Computed values

When the reaction Mo(PhEt)2 → C16H19Mo* + H* (by C-H scission; Mo(PhEt)2 = bis(ethylbenzene)molybdenum) at a full inhibitor layer of (dimethylamino)trimethylsilane (bound by SiMe3(NMe2) → SiC5H14N* + ½ H2; 2.0 per nm²), less one molecule per cell, on clean W(110) (1.48 nm² cell, gas at 10 Pa) is calculated with transition-state theory on r2SCAN+rVV10 (remark: not checked against measurements; a structure isn't fully relaxed; with estimated vibrations), the log10 of the reaction probability per collision (250 °C) is 0.0.